With r2SCAN+D3(BJ), we obtain for trigonal Sn3VS7Te [P3m1] a mean density of states in a window of roughly ±0.4 eV centred on EF of 0.191 states/eV per atom, a spin polarisation of the electronic states near the Fermi level of 69.89 % and a maximum local spin moment of 1.491 μB.
With hybrid DFT (HSE06), we obtain for orthorhombic Ta-Ru compound Ta2Ru [Fmmm] a mean density of states in a window of roughly ±0.4 eV centred on EF of 0.568 states/eV per atom.
With revTPSS, we obtain for tetragonal SnO a mean density of states in a window of roughly ±0.4 eV centred on EF of 0.057 states/eV per atom.
Calculations on monoclinic Y5Ge2O12 [C2/m] with hybrid DFT (HSE06) yield a mean density of states in a window of roughly ±0.4 eV centred on EF of 0.473 states/eV per atom.